{"formula": "clean Al(111)", "case": "surface Al atom (bonded to 9 Al, and to Co of the adsorbate; 0.2 Å above the adsorbate-free surface's top heavy atom; one of 3 alike) beside the adsorbed product of the step CoCp(CO)2 → Co(C5H5)(CO)* + CO*, coverage 0.91 per nm²", "xc": "PBEsol ΔSCF on r2SCAN+rVV10 geometries", "remark": "its lab check passed, but had no case like this; the product may have lower forms", "BE(Al 2p3/2) relative to the Fermi edge with single-line experimental calibration [eV]": 72.84, "Al 2p3/2 BE shift from the substrate signal [eV]": 0.20}